Compound	Space group	Case	Theory	Result
TiCoRhIr	Pmmm	193Ir Mössbauer effect	r²SCAN	ΔEQ(Ir) 1.67 mm/s; electric field gradient Vzz at Ir 9.92 ×10²¹ V/m²; asymmetry parameter η of the Ir EFG tensor 0.76
La5Au2C2	Pbam	197Au Mössbauer effect	r²SCAN	ΔEQ(Au) 3.25 mm/s; electric field gradient Vzz at Au 28.6 ×10²¹ V/m²; asymmetry parameter η of the Au EFG tensor 0.67